Calculated properties

Crystal & Symmetry & System & Method & Remark & Result & observed \\
\hline
a-LaAlO$_3$ & - & reaction Al-O + NH3 → Al-NH2 + H-O of one molecule with one Al-O bond, at a 1.79 Å scissile bond chosen as representative, where the attacked aluminum has 4 O ligands and the leaving oxygen binds 2 Al and 1 La at 93° and 126° to the bond & r2SCAN on r2SCAN+rVV10 geometries & barely checked against measurements; a learned potential made the glass; other bonds change too; probably about 0.2 eV too low, to judge by coupled cluster on molecules; the search is unsure in glasses with a metal; the attacked bond doesn't fully break; includes a lasting rearrangement of the glass & transition-state energy (relative to the free gas and the empty glass) 2.53 eV & - \\
non-crystalline Al$_2$O$_3$ layer over a non-crystalline SiO$_2$ underlayer & - & Al atom (bonded to 3 O at 1.78 to 1.86 Å and 1 Al at 2.67 Å; 1.6 Å from the defect's centre; 4.0 Å into the amorphous Al2O3 from the interface) at an O vacancy (charge -2; 5.2 Å into the amorphous Al2O3 from the interface) in a stack & r2SCAN ΔSCF on HSE06 geometries & atoms' shifts narrowly missed their lab check; one small model of the interface; the frozen core made Al's shifts 12% off in test molecules & core-level Al 2p binding-energy shift (relative to the mean line inside the amorphous Al2O3 without the defect) -2.15 eV & - \\
bcc Mo symmetric tilt Σ9 (114)/[1-10] GB with Y solute & - & solute swapped for a Mo atom 1.3 Å from the plane of the boundary, one per 0.84 nm² of boundary area & DFT (r2SCAN) & this method missed its lab check & segregation energy from a substitutional site in bulk Mo (negative if bound) -1.25 eV & - \\
monoclinic (P21/c) Hf0.5Zr0.5O2 with Si on 6.25% of the cation sites and Ce on 6.25% of the cation sites & - & stress-free, one quasi-random Hf14Zr14Si2Ce2O64 cell & DFT (LDA) & - & mean static permittivity (at fixed strain) 18.9; lowest principal static permittivity (at fixed strain) 16.7; middle principal static permittivity (at fixed strain) 18.8; highest principal static permittivity (at fixed strain) 21.2 & - \\
gaseous Zr(NMe2)2(OH) & - & name: bis(dimethylamido)(hydroxo)zirconium & binary-encounter-Bethe (BEB) theory on G0W0 levels//ωB97X-D3(BJ) & not checked against measurements & electron-impact ionization rate coefficient (Maxwellian electrons, kT = 2 eV) 2.3e-15 m³/s; electron-impact ionization rate coefficient (Maxwellian electrons, kT = 3 eV) 1.1e-14 m³/s; electron-impact ionization rate coefficient (Maxwellian electrons, kT = 5 eV) 4.8e-14 m³/s; electron-impact ionization rate coefficient (Maxwellian electrons, kT = 10 eV) 2e-13 m³/s & - \\
cubic CdTe & - & F$_{Te}$ & hybrid DFT (HSE06) & spin-orbit coupling matters here, and is left out; this method missed its lab check & transition level above valence band (+1/-1) 1.37 eV; transition level below conduction band (+1/-1) 0.20 eV & - \\
zircon (ZrSiO$_4$) & - & Al$_{Si}$, charge 0, spin 1/2, about Cs symmetry, nucleus: Si with 4 O at 1.62 to 1.63 Å, 3.3 Å from the atom with the most spin & PBEsol on HSE06 geometries & a lower, rearranged state exists; the isotropic part lacks core polarization & isotropic ²⁹Si hyperfine coupling a 3.22 MHz; axial ²⁹Si hyperfine coupling b (A∥ = a + 2b) -0.20 MHz & - \\
HfSiO4 & I41/amd & F on O's site next to P on Si's site, charge 0, atom: Hf with 7 O at 2.10 to 2.26 Å and 1 F at 2.20 Å, 2.2 Å from the defect & r2SCAN ΔSCF & such values missed their lab check, which had only other elements; the frozen core may make Hf's shifts 10 to 20% too large & core-level Hf 4f binding-energy shift (relative to the perfect crystal) 0.10 eV; initial-state part of the Hf 4f shift (relative to the perfect crystal) 0.11 eV; final-state (screening) part of the Hf 4f shift (relative to the perfect crystal) -0.01 eV & - \\
a free-standing (211) film of 5 cation layers cut from antipolar orthorhombic (Pbca) Hf0.5Zr0.5O2 & - & indexed on a 10.0 × 5.2 × 5.1 Å cell, Hf and Zr in alternate planes, with 8 H2O taken up on each face per 90 Å² cell & r2SCAN on r2SCAN+rVV10 geometries & not checked against measurements; some molecules are loosely bound and turn easily; sensitive to the arrangement of H & magnitude of the difference between its faces' vacuum levels 0.42 eV & - \\
alpha-quartz SiO2 & P3221 & Al on Si's site next to S on O's site, charge +2, spin 1/2, about C1 symmetry, nucleus: O with 2 Si at 1.62 to 1.63 Å, 2.85 Å from the atom with the most spin & PBEsol on HSE06 geometries & - & isotropic ¹⁷O hyperfine coupling a -11.6 MHz; axial ¹⁷O hyperfine coupling b (A∥ = a + 2b) -5.33 MHz; quadrupole coupling eQVzz/h of ¹⁷O -4.89 MHz; net spin on the atom (in its Voronoi cell) 0.037 electrons & - \\
Ti substituting for Al at the Σ7 (321)[-111] symmetric tilt grain boundary in CsCl-type RuAl & - & 1.0 solute atoms per nm² & DFT (r2SCAN) & not checked against measurements; the solute's site lies off the boundary plane & segregation energy from the same sort of site in bulk RuAl (negative if bound) (most stable site) 0.03 eV & - \\
hafnium nitride (HfN) & Fm-3m & K$_{Hf}$, chemical-potential range limited by precipitation of the pure elements or by vacancies forming spontaneously, without other compounds as competing phases & optB86b-vdW on r2SCAN geometries & not checked against measurements & solution energy (Hf-rich, K from bulk K) 3.52 eV; solution energy (N-rich, K from bulk K) 1.86 eV & - \\
an antiparallel bilayer of WGe2N4 in AbBcBbA CbBaBbC stacking & - & sites lettered from the bottom, anions in capitals & r2SCAN+rVV10 & not checked against measurements & energy relative to AbBcBbA BaAcAaB stacking 48.85 meV per unit cell & - \\
periclase (MgO) & - & Pb$_{Mg}$, charge +1, spin 1/2, about Oh symmetry, nucleus: Mg with 6 O at 2.06 to 2.16 Å, 3.06 Å from the atom with the most spin, mean of 12 alike & DD-PBE0 on HSE06 geometries & the isotropic part lacks core polarization & isotropic ²⁵Mg hyperfine coupling a 0.63 MHz; axial ²⁵Mg hyperfine coupling b (A∥ = a + 2b) -0.06 MHz & - \\
gas-phase dissociative ionization e⁻ + La(NH2)(OEt)2 → La(OEt)2 + NH2⁺ + 2 e⁻ & - & - & CCSD(T)//ωB97X-D3(BJ) & not checked against measurements & thermochemical threshold energy at 0 K 14.94 eV & - \\
oxidation of the Ga–As bond in the GaAs cluster model Ga(OH)$_2$(H$_2$O)-AsH$_2$ by HO$_2$⁻ in water & - & 3 additional explicit water molecules, 1 M etchant, stepwise oxidation, alternative to the lowest pathway found & ωB97M-V/C-PCM//B3LYP-D4 & this method missed its lab check; probably too high, as this functional overestimates saddles with a long O-O bond; the metal has fewer neighbors than in many solids, so may react far more easily than its film; the metal may hold too few waters; ωB97M-V's barriers on metals are below measured ones & Gibbs energy barrier at 25 °C (largest rise from the reactants or any minimum reached first) 105.1 kJ/mol & - \\
amorphous Al$_2$O$_3$ (bare surface) & - & one impact of a neutral 25 eV Ar atom, at normal incidence, aim 0.1 Å from the highest Al, passing 0.10 Å from Al 0.5 Å beneath the top and 1.69 Å from O at the top, slab at T = 0 K, depths relative to the highest host atom (positive below, negative above) & r2SCAN molecular dynamics & one trajectory, not a mean; a learned potential made the glass & kinetic energy of the slab (at 1.2 fs) 0.00 eV; kinetic energy of the slab (at 7.1 fs) 0.00 eV; kinetic energy of the slab (at 13 fs) 0.00 eV; kinetic energy of the slab (at 19 fs) 0.08 eV; kinetic energy of the slab (at 25.9 fs) 5.72 eV; kinetic energy of the slab (at 27.4 fs) 9.61 eV & - \\
diamond-cubic Ge & Fd-3m & P on Ge's site next to a vacancy of Ge, at the measured lattice, charge -2, spin 1/2, about Cs symmetry, nucleus: Ge with 3 Ge at 2.48 to 2.53 Å, with the most spin, mean of 2 alike & r2SCAN on HSE06 geometries & probably depends on the cell's size; sensitive to the k-mesh & net spin on the atom (in its Voronoi cell) 0.150 electrons & - \\
inward hopping of F at the Ru (10-10) facet & - & 1.4 F/nm², most stable site at depth ≤ 2.15 Å → most stable site at 2.15–4.3 Å depth & BEEF-vdW on rescaled rev-vdW-DF2 geometries & not checked against measurements; a host atom moved far off its site & overall barrier (without zero-point energy) 2.38 eV & - \\
zinc-blende GaAs & F-43m & Au on Ga's site, charge -2, atom: As with 3 Ga at 2.41 Å and 1 Au at 2.48 Å, 2.5 Å from the defect & r2SCAN ΔSCF & such values missed their lab check; one k-point can split like atoms by about 0.3 eV & core-level As 3d binding-energy shift (relative to the perfect crystal) -0.87 eV; initial-state part of the As 3d shift (relative to the perfect crystal) -0.83 eV; final-state (screening) part of the As 3d shift (relative to the perfect crystal) -0.04 eV & - \\
diamond cubic Si & - & Sb$_{Si}$-Se$_{Si}$ complex, charge 0, spin 1/2, about C3v symmetry, nucleus: Si with 4 Si at 2.36 Å, 4.46 Å from the atom with the most spin, mean of 3 alike & hybrid DFT (HSE06) & probably depends on the cell's size; the isotropic part lacks core polarization & principal ²⁹Si hyperfine value (smallest in size) -14.5 MHz; principal ²⁹Si hyperfine value (middle in size) -14.7 MHz; principal ²⁹Si hyperfine value (largest in size) -14.8 MHz & - \\
intermetallic IrAl$_3$ & P6$_3$/mmc & Na$_3$As prototype, fully relaxed shear in the (0001)[-12-10] slip system & DFT-PBEsol & the same calculation in r2SCAN missed its lab check; in r2SCAN an instability sets in before the peak & ideal shear strength (first peak of the true stress) 9.59 GPa & - \\
a-InZnO (In:Zn = 1:5) & - & O atom (bonded to 2 In and 1 Zn; 3.48 Å from the defect) at interstitial H (charge +1; as a hydroxyl; nearest metals Zn at 2.3 Å, Zn at 2.4 Å, In at 2.5 Å, In at 2.7 Å and Zn at 2.9 Å) & HSE06 on r2SCAN geometries & such values missed their lab check; a learned potential made the glass & quadrupole coupling C_Q of ¹⁷O 4.98 MHz & - \\
fluorinated rutile SnO$_2$(110) slab with 9.3 surface F per nm² & - & ligand transfer F* + Si(CH3)4 → CH3* + SiF(CH3)3, which hands CH3 to a top Sn atom (originally bonded to 5 O and 1 F), 1.29 nm^2 surface supercell & r2SCAN+rVV10 & not checked against measurements; sensitive to the slab's thickness; the product has a lower form & reaction energy (from the separated reactants to the separated products) 0.69 eV; desorption energy of the gaseous product 1.46 eV & - \\
polar orthorhombic (Pca21) ZrO$_2$ with Zn on 3.12% of the cation sites and compensating vacancies on 1.56% of the O sites & - & in-plane lattice fixed to the polar phase's (111) plane at 0% biaxial strain, most stable orientation of this phase, one Zr$_{31}$ZnO$_{63}$ special quasirandom structure & DFT-PBEsol & not checked against measurements & energy relative to the polar Pca21 film 0.0 meV per formula unit & - \\
Ti substituting for Al at the coincidence interface of Al3Sc(111) with Ti(0001) & - & one solute atom per 0.87 nm², matched at 1:4 surface cells, rotated by 0°, Ti strained by -1.6% and -1.6% & DFT-PBEsol & not checked against measurements; an idealized interface, with no sites tried inside the Ti & segregation energy from a substitutional site in bulk Al3Sc (negative if bound) (most stable site) -0.04 eV & - \\
reaction Si$_3$H$_8$* → SiH$_3$SiH$_2$SiH$_2$* + H* on Ru/Si-terminated CsCl-type RuSi(110) with 3.1 PF$_3$ per nm² preadsorbed & - & cell cross-section 0.97 nm^2 & optB88-vdW//rev-vdW-DF2 & the same calculation in rev-vdW-DF2 missed its lab check on clean surfaces' barriers; an adsorbate has partly split & reverse activation barrier from the separately adsorbed products 0.38 eV & - \\
amorphous In-Ga oxide (In:Ga = 1:1) & - & O atom (bonded to 3 Ga; 3.03 Å from the defect) at an O vacancy with one H 3.2 Å away (charge -1; as H on metal; the missing O was bonded to 3 In and 1 Ga; the metals nearest to the vacant site are Ga at 1.7 Å, In at 1.8 Å, In at 2.5 Å, Ga at 3.6 Å and Ga at 3.7 Å) & DFT (r2SCAN) & not checked against measurements; a learned potential made the glass; metals trap two of the electrons, and in HSE06 such forms are almost never as stable as charge +1; without the cell's charged background, about 0.2 eV higher per unit of positive charge; with the core hole its sign may differ & initial-state O 1s binding-energy shift (relative to its element's mean in the defect-free film) 0.43 eV; initial-state O 1s binding-energy shift (relative to the same atom without the defect) -0.42 eV & - \\
a-InGaO (In:Ga = 1:5) & - & Ga atom (bonded to 4 O; 2.74 Å from the defect) at an O vacancy holding one H (charge +1; as H on metal; the missing O was bonded to 1 In and 2 Ga; nearest metals Ga at 1.7 Å, In at 2.2 Å, Ga at 2.8 Å, Ga at 3.0 Å and Ga at 3.3 Å) & DFT (r2SCAN) & not checked against measurements; a learned potential made the glass; includes a lasting rearrangement of the glass; without the cell's charged background, about 0.2 eV higher per unit of positive charge; with the core hole its sign may differ & initial-state Ga 1s binding-energy shift (relative to its element's mean in the defect-free film) 0.12 eV; initial-state Ga 1s binding-energy shift (relative to the same atom without the defect) 0.16 eV & - \\
reaction Rh(CH2CHCHCH2)(Cp)* → Rh(cyclo[CCHCHCHCH])(CH2CHCHCH2)* + H* on Rh(211) & - & - & harmonic transition-state theory on r2SCAN+rVV10//rev-vdW-DF2 & the same calculation in rev-vdW-DF2 missed its lab check on barriers; an adsorbate's ring lies on the surface, and has nearly left its metal; the slab's lower magnetic state isn't used & log10 of the backward rate constant in s⁻¹ (300 °C, per site at unit coverages) -0.7 & - \\
W & Im-3m & (523) surface, unreconstructed, vicinal to (211) & LDA on rescaled PBEsol geometries & not checked against measurements & surface energy 3.9 J/m² & W (bcc, Im-3m): mean surface energy 2.8 J/m² \\
Co_Al substitutional defect at the Σ7 (321)[-111] symmetric tilt GB in NiAl (CsCl type) & - & lowest-energy site, one solute atom per 0.92 nm² & DFT (r2SCAN) & - & shortest Co-Ni distance from the solute 2.40 Å; shortest Co-Al distance from the solute 2.50 Å; Bader charge of the Co solute -0.08 e; Hirshfeld magnetic moment of the Co solute 1.88 μB; Voronoi volume of the Co solute 12.0 Å³ & - \\